DFT results

Within PBEsol, WRh2 [Cmcm, #63] is found to have a longitudinal sound speed in the polycrystalline material of 5.870 km s⁻¹, a transverse elastic wave velocity in the polycrystal of 3.199 km s⁻¹ and a θ_D from the mean sound velocity of 439.8 K.
RuIr3Ga4 [Im-3m, #229] was studied in LDA, where its calculated bandgap equals 0.00 eV.
Zn4SSeTe2 [Amm2, #38] was studied in PET-OMat-S (machine-learned potential), where its polycrystalline shear modulus in the Voigt-Reuss-Hill approximation equals 24.60 GPa, its Young's modulus (Voigt–Reuss–Hill average) equals 63.51 GPa, its ν_VRH equals 0.291, its longitudinal sound speed in the polycrystalline material equals 4.049 km s⁻¹, its transverse elastic wave velocity in the polycrystal equals 2.199 km s⁻¹ and its θ_D from the mean sound velocity equals 247.8 K.
Within HSE06, Pb3ZnSTe3 [R3m, #160] is found to have a calculated E_g^dir of 1.659 eV, a polycrystalline shear modulus in the Voigt-Reuss-Hill approximation of 3.83 GPa, a Young's modulus (Voigt–Reuss–Hill average) of 10.96 GPa, an elastic tensor component C11 of 36.46 GPa, an elastic tensor component C12 of 17.99 GPa and an elastic tensor component C13 of 19.71 GPa.
Within LC-ωPBE+SOC, RbMg4Sb3 [P4/mmm, #123] is found to have an elastic tensor component C33 of 37.27 GPa, an elastic tensor component C44 of 5.69 GPa, a ν_VRH of 0.275, a longitudinal sound speed in the polycrystalline material of 3.406 km s⁻¹, a transverse elastic wave velocity in the polycrystal of 1.899 km s⁻¹ and a θ_D from the mean sound velocity of 201.3 K.
Within WC, Ru3CdAl4 [Pmmm, #47] (remark: doubtful: it includes the strain energy of another functional's geometry) is found to have a ΔH_f of -0.45 eV atom⁻¹.
Within PET-OMAD-S (machine-learned potential), SrMgCu2Hg2 [P-3m1] is found to have a volume of 20.9 A^3/atom.
Within TPSSh, TiRhCuSn [F-43m] is found to have a calculated bandgap of 0.39 eV.
CsLiGeF6 [P312, #149] (+1.5% biaxial strain parallel to (0001)) was studied in PBEsol, where its volume equals 17.1 A^3/atom.
Within r2SCAN, K2NiF4-type dibarium stannate is found to have a min. optical phonon freq. at Γ (imag. as negative) of 90.73 cm⁻¹, a mean high-frequency relative permittivity of 3.990, a direction-averaged n(0) of 1.998 and a refractive index difference n_e − n_o of 0.027.
Within PBEsol+D3(BJ), Mg3SSe2 [Immm, #71] is found to have a ΔH_f of -1.46 eV atom⁻¹.
scheelite-type BaWO4 [I41/a] was studied in PBEsol, where its ΔH_f equals -2.70 eV atom⁻¹. As measured, it has a formation enthalpy of -407.7 kcal/mol (298 K).
Within MACE-MPA-0 (machine-learned potential), Ir2RhAl3 [Cmmm, #65] (+2% biaxial strain parallel to (001)) is found to have a volume of 13.9 A^3/atom.
ordered GeS0.5Te0.5 [R-3m, #166] was studied in PBEsol, where its min. optical phonon freq. at Γ (imag. as negative) equals -109.7 cm⁻¹.
Within PBEsol, Zn2C [P-3m1, #164] is found to have a DOS within ~0.2 eV of E_F of 0.295 states/eV per atom, a ⟨v_F⟩ of 8.114 10⁵ m/s, a free-carrier plasma energy averaged over all directions of 6.835 eV, an in-plane Drude plasma frequency of 6.855 eV, a c-axis unscreened plasma energy of 6.796 eV and a direction-averaged ρλ of 9.562 10⁻¹⁶ Ω m².
Cu2ZnIn2Se4S [Cm, #8] was studied in HSE06, where its volume equals 23.8 A^3/atom.